Computed values

Si dangling bond (backed by one Ge, one O and one Si) with added NH2 near the interface of HfO2/SiO2 on Si0.5Ge0.5(001) strained to Si, d = 0.6 Å into Si0.5Ge0.5, measured from interface 1 (SiO2 on the upper (001) face of Si0.5Ge0.5)
functional: DFT-r2SCAN
remark: one site in one model; the site was built around H, so may be tight; a lower structure may be missing; not checked against measurements
binding energy (positive if bound) relative to a free NH2 radical, charge 0 before and after: 3.95 eV
binding energy of NH2 (positive for bound) referenced to the free NH2 radical, E_F at the valence-band maximum of Si0.5Ge0.5: 3.95 eV
E_b (>0 bound, free NH2 radical reference) at midgap E_F of Si0.5Ge0.5: 3.95 eV
E_bind (> 0 for bound) with respect to free NH2•, E_F at CBM(Si0.5Ge0.5): 3.95 eV